Calculated properties

At the HSE06 level, La on Hf's site next to Ta on Hf's site in monoclinic HfO2 (P21/c) (in its lowest form at each charge) (remark: the supercell may bias an open shell's anisotropy; not checked against measurements) shows a change in formation energy per unit tensile biaxial strain in the (001) plane for charge state +1 with the Fermi level at the valence band maximum of -133 meV/% and a formation energy change per unit tensile strain under [100] uniaxial stress, q = +1, E_F at the valence band maximum of 3 meV/%.
At the DD-r2SCAN level, the Zr–H complex (Zr_Al–H_i) in α-Al2O3 (R-3c, #167) (in its lowest form at each charge) (remark: the supercell may bias an open shell's anisotropy; not checked against measurements) shows a change in formation energy per unit tensile biaxial strain in the (001) plane for charge state -1 with the Fermi level at the valence band maximum of -634 meV/%, a strain derivative of the defect formation energy for uniaxial stress along [100] (tensile strain positive), charge state -1, E_F at the VBM, minimum over defect orientations of -229 meV/% and a max ∂E_form/∂ε for [100] uniaxial stress, tension positive, maximum taken over orientations, charge state q = -1, ε_F = VBM of -217 meV/%.